Task: estimate the DFT (LDA) result for Al5Cu3NiCo [P4mm].
Answer: average DOS within approximately ±0.2 eV of the Fermi level 0.277 states/eV per atom, spin polarisation in the vicinity of the Fermi level -12.16 % and largest local magnetic moment (spin contribution) 0.463 Bohr magnetons

Q: What does DFT-HSE06 give for a Pb_Al center (site 3 of 3) in Al3GaSc2N6 [P4mm] (on 1 of 12 sublattice sites)?
A: The ΔE_sub is 7.22 eV.

Q: What does DFT-HSE06 give for Hf3B2 [P4/mbm]?
A: The volume is 14.7 A^3/atom.

Task: estimate the optB88-vdW result for AgW6(110) surface [C2/m] (film 8.1 angstroms in thickness).
Answer: average DOS within approximately ±0.2 eV of the Fermi level 0.852 states/eV per atom

Q: What does DFT-HSE06 give for SnGaBa2As [P-1]?
A: The computed widest DOS gap near the Fermi level EF is 0.261 eV and the computed ε(lowest unoccupied) − ε(highest occupied) is 0.261 eV.

Q: What does r2SCAN+D3(BJ)+SOC give for the (110) surface of AgCu2Al [P4mm] (6.5 Å film) (remark: doubtful: the k-mesh, or the interpolation on it, may be too coarse)?
A: The E_vac − EF is 4.67 eV.

Q: What does DFT-PBEsol give for a La_Sr center in SrBaS2O8 [P-3m1] (25% La-doped) (remark: doubtful: the moment doesn't fit the electron count, so bands are partly filled on this k-mesh)?
A: The computed widest DOS gap near the Fermi level EF is 4.572 eV and the computed ε(lowest unoccupied) − ε(highest occupied) is 0.000 eV.

Task: estimate the vdW-DF3-opt1 result for SnRh6Mo [P4/mmm].
Answer: average DOS within approximately ±0.4 eV of the Fermi level 0.735 states/eV per atom

Task: estimate the DFT-r2SCAN result for GaV2Ta2Ge [C2/m].
Answer: volume 15.0 A^3/atom

Q: What does DFT-r2SCAN give for an Al_Cu center in stannite SnHgCu2S4 (on 1 of 8 sublattice sites)?
A: The lattice parameter along the a axis is 5.618 Å, the unit-cell parameter c is 11.11 Å, the average distance from the dopant site to its 4 nearest neighbors is 2.294 Å and the relative change in volume per atom is 2.717 %.

Q: What does DFT-r2SCAN give for a (11-20)-oriented slab of HgGeS (ca. 9 Å thick, outermost germanium exchanged for silicon)?
A: The electron affinity (EA) is 4.61 eV.

Q: What does BEEF-vdW give for Sn2Ni4YLa [P-6m2]?
A: The average DOS within approximately ±0.4 eV of the Fermi level is 0.694 states/eV per atom.

Task: estimate the DFT-r2SCAN result for Zn4PdAg3Ba2 [C222].
Answer: computed electronic band gap 0.00 eV

Q: What does DFT-r2SCAN give for a Mn_W center in hP12-WB2 [P63/mmc] (on 1 of 16 sublattice sites)?
A: The ΔE_sub is 0.74 eV.

Q: What does r2SCAN+rVV10 give for As substituting for O (site 3 of 4) in Na2H2Ni3P2O10 [P-1] (1 in 20) (remark: doubtful: the run may have ended in a false, metastable or unconverged electronic or spin state)?
A: The cell spin magnetic moment is 13 Bohr magnetons and the largest local magnetic moment (spin contribution) is 1.698 Bohr magnetons.

Task: estimate the DFT-HSE06 result for a Co_Cu center (site 6 of 6) in Cu11Sb3 [Pm] (on 1 of 22 sublattice sites) (remark: doubtful).
Answer: cell spin magnetic moment 2.049 Bohr magnetons